{"formula": "tetragonal SnPd5Sc", "sg": "P4/mmm", "xc": "r²SCAN", "formation enthalpy [eV/atom]": -0.71}